Calculated properties

Ge on La's site next to Si on La's site in hexagonal La2O3 (P-3m1) (charge -1, spin 1/2, about C1 symmetry, nucleus: La with 7 O at 2.32 to 2.75 Å, 3.86 Å from the atom with the most spin) was studied in PBEsol on HSE06 geometries (remark: this charge is never the stable one), where its net spin on the atom (in its Voronoi cell) equals 0.006 electrons. Ca on Hf's site next to W on Hf's site in monoclinic HfO2 (P21/c) (charge +1, spin 1/2, about C1 symmetry, nucleus: Hf with 7 O at 2.04 to 2.23 Å, 2.22 Å from the atom with the most spin) was studied in r2SCAN on HSE06 geometries (remark: this charge is never the stable one), where its net spin on the atom (in its Voronoi cell) equals -0.012 electrons. Within r2SCAN on HSE06 geometries, gallium-site copper (Cu_Ga) in GaP (charge 0, spin 1, about C3v symmetry, nucleus: Ga with 4 P at 2.34 to 2.37 Å, 3.9 Å from the atom with the most spin, mean of 3 alike) (remark: sensitive to the k-mesh) is found to have a net spin on the atom (in its Voronoi cell) of -0.001 electrons. Within PBEsol on HSE06 geometries, gold on a lattice site (Au_C) in C (Fd3̄m, no. 227) (charge +2, spin 1/2, about C3v symmetry, nucleus: Au with 7 C at 1.89 to 2.54 Å, part of the defect, 1.89 Å from the atom with the most spin) is found to have a net spin on the atom (in its Voronoi cell) of 0.165 electrons. Within PBEsol on HSE06 geometries, an oxygen–vacancy defect pair (O_P–V_In) in InP (charge -1, spin 1/2, about Cs symmetry, nucleus: P with 4 In at 2.56 to 2.58 Å, 4.06 Å from the atom with the most spin, mean of 2 alike) is found to have a net spin on the atom (in its Voronoi cell) of 0.047 electrons. Within HSE06 hybrid DFT, a calcium–germanium defect pair (Ca_Y–Ge_Y) in cubic Y₂O₃ (charge +1, spin 1/2, on the Y site with 6 O at a mean 2.28 Å and the Y site with 6 O at a mean 2.28 Å, about C1 symmetry, nucleus: Y with 6 O at 2.24 to 2.36 Å, 4.95 Å from the atom with the most spin) is found to have a net spin on the atom (in its Voronoi cell) of 0.002 electrons, a net p spin on the atom (in its PAW sphere) of 0.002 electrons, a net d spin on the atom (in its PAW sphere) of 0.001 electrons and a net f spin on the atom (in its PAW sphere) of 0.001 electrons. Within r2SCAN on HSE06 geometries, the complex formed by carbon-site fluorine and silicon-site vanadium in 4H-SiC (4H polytype, charge +3, spin 1/2, on the quasi-cubic site of C and the quasi-cubic site of Si, about C1 symmetry, nucleus: Si with 4 C at 1.85 to 1.94 Å and 1 V at 2.62 Å, 2.62 Å from the atom with the most spin) is found to have a net spin on the atom (in its Voronoi cell) of 0.018 electrons. Within PBEsol on HSE06 geometries, Cl on O's site next to La on Zr's site in monoclinic ZrO2 (P21/c) (charge +1, spin 1/2, on the O site with 3 Zr at a mean 2.09 Å, about C1 symmetry, nucleus: Cl with 2 O at 2.35 to 2.68 Å, 3 Zr at 2.49 to 2.97 Å and 1 La at 2.84 Å, part of the defect, 2.35 Å from the atom with the most spin) (remark: this charge is never the stable one) is found to have a net spin on the atom (in its Voronoi cell) of 0.178 electrons.